Sr9In3O2 (P-3m1), Ba substituting for Sr (12-fold site), 1 in 18 by PBEsol => D(E) averaged from about 0.4 eV below to about 0.4 eV above E$_{F}$ 0.812 states/eV per atom
FeCo2PtN (P4/mmm), neutral H interstitial, 30-atom cell by PBEsol => D(E) averaged from about 0.4 eV below to about 0.4 eV above E$_{F}$ 0.913 states/eV per atom, spin polarisation in the vicinity of the Fermi level -54.57 %, total magnetic moment per cell 35.04 μ_B, largest on-site spin moment 2.467 μ_B
A15 AuV$_{3}$, As-for-Au substitution (As$_{Au}$), 1 in 8 by HISS => D(E) averaged from about 0.4 eV below to about 0.4 eV above E$_{F}$ 0.537 states/eV per atom
Ge$_{8}$Si$_{5}$Sn$_{3}$ (R3m, #160), As-for-Ge substitution (As$_{Ge}$) (site 5 of 8), 1 in 24 by HSE12s => D(E) averaged from about 0.4 eV below to about 0.4 eV above E$_{F}$ 0.116 states/eV per atom
AuLa$_{4}$Pt$_{3}$ (Pm-3m, #221), neutral missing Au atom (V$_{Au}$), 32-atom cell by HSE06 => D(E) averaged from about 0.4 eV below to about 0.4 eV above E$_{F}$ 0.443 states/eV per atom
AgCaInY (F-43m, #216) by r2SCAN-L => D(E) averaged from about 0.4 eV below to about 0.4 eV above E$_{F}$ 0.524 states/eV per atom
WTiMo2S8 (Pmm2) by HSE06+D3(BJ) => D(E) averaged from about 0.4 eV below to about 0.4 eV above E$_{F}$ 0.174 states/eV per atom
WAl5 (P-1), neutral Al vacancy (next to 9 Al and 3 W), 36-atom cell by HSE06 => D(E) averaged from about 0.4 eV below to about 0.4 eV above E$_{F}$ 0.140 states/eV per atom
In$_{4}$TaTi$_{5}$ (P4/mmm, #123), neutral C interstitial (C$_{i}$), 40-atom cell by r2SCAN => D(E) averaged from about 0.4 eV below to about 0.4 eV above E$_{F}$ 0.797 states/eV per atom
AsHfPZr (P6$_{3}$mc, #186) by optB88-vdW => D(E) averaged from about 0.4 eV below to about 0.4 eV above E$_{F}$ 0.279 states/eV per atom
SrScPt2In (I-4m2) by r2SCAN+D3(BJ)-ATM => D(E) averaged from about 0.4 eV below to about 0.4 eV above E$_{F}$ 0.608 states/eV per atom
HfN$_{6}$Nb$_{3}$Ta$_{2}$ (P-6m2, #187) by HSE06 => D(E) averaged from about 0.4 eV below to about 0.4 eV above E$_{F}$ 0.151 states/eV per atom